Computed values

## LaAl (space group Cmcm)
r2SCAN results
formation energy per atom: -0.5 eV per atom